According to DFT-r2SCAN, In2MgP2 (10-10) (P63/mmc) (6.8-Å-thick slab) has an average nearest-neighbor distance of 2.623 Å, a slab thickness d between the centres of the outermost atoms of 7.635 Å and a shortest nearest-neighbor distance of 2.587 Å. According to HSE06+D3(BJ), a sheet of Ni2SeS3 (P-3m1) (2 layers) has a work function of 5.3 eV. According to WC, SnInAg (110) (F-43m) (11.7-Å-thick slab) has a surface formation energy of 0.7 J/m². At the HISS+SOC level, AlGa2As3 (010) (Cc) (10.4-Å-thick slab) (remark: doubtful: it includes the strain energy of another functional's geometry) shows a surface formation energy of 0.7 J/m². At the DFT-HSE06 level, BaC2 (010) (C2/c) (9.4-Å-thick slab) shows a surface formation energy of 0.6 J/m². According to DFT (LDA), NbZr3HfN5 (110) (I4mm) (4.5-Å-thick slab) has a work function of 2.5 eV. According to DFT-r2SCAN, a neutral Pd-on-La antisite defect in Pd6La2B (P-3m1) (27-atom simulation cell) has a DOS within ~0.4 eV of EF of 0.311 states/eV per atom. According to DFT-PBEsol, CrNbS5 (P21/m) has a DOS within ~0.4 eV of EF of 0.304 states/eV per atom, a spin polarization ratio near the Fermi energy of 60.44 % and a maximum local spin moment of 2.950 μ_B.